First-principles data

monoclinic Co2La6N(1 1 0) slab (space group No. 12), d_slab = 7.5 Å by GGA-PBEsol → work function φ 2.6 eV
D022 Ni3W(1 0 0) slab, d_slab = 5.3 Å by mBEEF → work function φ 4.8 eV
rhombohedral YO(10-10) slab (space group No. 166), d_slab = 10.3 Å by GGA-PBEsol → work function φ 3.0 eV
hexagonal Ni4CaBaGe2(11-20) slab (space group No. 187), d_slab = 6.1 Å by r2SCAN meta-GGA → work function φ 3.2 eV
hexagonal Zr3Y(10-11) slab (space group No. 194), d_slab = 7.7 Å by GGA-PBEsol → work function φ 3.4 eV
tetragonal NiCaSb2(1 0 0) slab (space group No. 129), d_slab = 4.3 Å by mBEEF → work function φ 4.7 eV
monoclinic In5As2Sb3(1 1 0) slab (space group No. 12), d_slab = 7.8 Å by r2SCAN meta-GGA (remark: doubtful) → work function φ 4.4 eV
AuHfN, (010)-oriented film, ≈10-Å-thick layer with the outermost Au substituted by Hg, indices in the ordered crystal's lattice basis by HSE06 hybrid DFT (remark: doubtful) → work function φ 3.8 eV